{"formula": "reaction Mo((CH3)3CN)* → Mo* + (CH3)3CN* on Si-terminated hexagonal MoSi2(10-11)", "xc": "optB88-vdW//rev-vdW-DF2", "remark": "this method puts whole depositions too far uphill", "reaction energy relative to isolated adsorbed species, without coadsorbate interactions [eV]": 0.39}